Simulation summary

gaseous Ga(SiCl3)Cl2 (name: dichloro(trichlorosilyl)gallium) was studied in CCSD(T)//ωB97X-D3(BJ) (remark: not checked against measurements), where its vertical ionization potential equals 10.66 eV, its AIE equals 9.83 eV, its electron affinity at the fixed neutral geometry equals 0.97 eV, its EA_adiab equals 2.04 eV and its anion VDE equals 3.20 eV.
Within CCSD(T)//ωB97X-D3(BJ), gaseous Zr(NMe2)2 (name: bis(dimethylamido)zirconium) (remark: not checked against measurements; a ground state's spin is unsure) is found to have a vertical ionization potential of 5.65 eV, an AIE of 5.48 eV, an electron affinity at the fixed neutral geometry of 0.33 eV and an EA_adiab of 0.45 eV.
Within CCSD(T)//ωB97X-D3(BJ), gaseous HfCl4(PH3) (name: tetrachloro(phosphine)hafnium) (remark: not checked against measurements) is found to have a vertical ionization potential of 10.66 eV, an AIE of 9.81 eV, an electron affinity at the fixed neutral geometry of 0.48 eV, an EA_adiab of 1.04 eV and an anion VDE of 1.78 eV.
Within PBE0-D3(BJ)//ωB97X-D3(BJ), gaseous Sb(tBu)Cl2 (name: (tert-butyl)dichloroantimony) (remark: not checked against measurements) is found to have a vertical ionization potential of 8.83 eV, an AIE of 8.28 eV, an EA_adiab of 1.45 eV and an anion VDE of 2.94 eV.
Within ωB97M-V//ωB97X-D3(BJ), gaseous ReBr5 (name: rhenium pentabromide) (remark: not checked against measurements; unsure, as CCSD(T) disagrees) is found to have a vertical ionization potential of 9.22 eV.
gaseous GeMe2(tBu) (name: (tert-butyl)dimethylgermanium) was studied in CCSD(T)//ωB97X-D3(BJ) (remark: not checked against measurements), where its vertical ionization potential equals 7.10 eV, its AIE equals 6.19 eV, its electron affinity at the fixed neutral geometry equals 0.70 eV, its EA_adiab equals 1.37 eV and its anion VDE equals 1.87 eV.
gaseous Pt(MeCp)HMe2 (name: hydridodimethyl(methylcyclopentadienyl)platinum) was studied in PBE0-D3(BJ)//ωB97X-D3(BJ) (remark: not checked against measurements), where its vertical ionization potential equals 7.92 eV, its adiabatic ionisation potential (AIP) for forming the rearranged cation equals 6.99 eV, its electron affinity (adiabatic, anion rearranged) equals 0.19 eV and its vertical detachment energy of the rearranged anion equals 2.02 eV.
Within CCSD(T)//ωB97X-D3(BJ), gaseous GeCl3(NMe2) (name: trichloro(dimethylamino)germane) (remark: not checked against measurements) is found to have a vertical ionization potential of 9.28 eV, an AIE of 8.58 eV, an EA_adiab of 1.24 eV and an anion VDE of 2.99 eV.
Within B2GP-PLYP-D3(BJ)//ωB97X-D3(BJ), gaseous PtCl2(tmeda) (name: dichloro(tetramethylethylenediamine)platinum) (remark: not checked against measurements) is found to have a vertical ionization potential of 7.83 eV, an AIE of 7.62 eV, an EA_ad (anion is a loosely bound fragment complex) of 0.31 eV and a vertical electron detachment energy of the weakly bound anionic fragment complex of 3.97 eV.
Within B2GP-PLYP-D3(BJ)//ωB97X-D3(BJ), gaseous CrO2(OH)(OiPr) (name: hydroxo(isopropoxo)dioxochromium) (remark: not checked against measurements; the double hybrid and the other functionals disagree; spin-contaminated) is found to have a vertical ionization potential of 13.86 eV, an EA_adiab of 1.26 eV and an anion VDE of 1.82 eV.
gaseous GeMe3(OMe) (name: methoxytrimethylgermane) was studied in CCSD(T)//ωB97X-D3(BJ) (remark: not checked against measurements), where its vertical ionization potential equals 9.56 eV and its AIE equals 9.09 eV.
gaseous ZrCl3(hmds) (name: (bis(trimethylsilyl)amido)trichlorozirconium) was studied in PBE0-D3(BJ)//ωB97X-D3(BJ) (remark: not checked against measurements), where its vertical ionization potential equals 9.05 eV, its AIE equals 8.54 eV, its electron affinity at the fixed neutral geometry equals 0.58 eV, its EA_adiab equals 1.28 eV and its anion VDE equals 1.91 eV.
gaseous IrCp(CO)(NCMe) (name: (acetonitrile)(carbonyl)(cyclopentadienyl)iridium) was studied in r²SCAN-D4//ωB97X-D3(BJ) (remark: not checked against measurements), where its vertical ionization potential equals 7.36 eV, its adiabatic ionisation potential (AIP) for forming the rearranged cation equals 6.28 eV and its anion VDE equals 2.16 eV.
gaseous SbH2(NHtBu) (name: (tert-butylamido)dihydridoantimony) was studied in r²SCAN-D4//ωB97X-D3(BJ) (remark: not checked against measurements), where its vertical ionization potential equals 8.24 eV.
gaseous AsMe2(NiPr2) (name: (diisopropylamino)dimethylarsine) was studied in B2GP-PLYP-D3(BJ)//ωB97X-D3(BJ) (remark: not checked against measurements), where its vertical ionization potential equals 7.46 eV.
Within CCSD(T)//ωB97X-D3(BJ), gaseous Ta(OEt)2 (name: diethoxotantalum) (remark: not checked against measurements; a ground state's spin is unsure) is found to have a vertical ionization potential of 6.72 eV, an AIE of 6.55 eV, an electron affinity at the fixed neutral geometry of 0.25 eV, an EA_adiab of 0.37 eV and an anion VDE of 0.48 eV.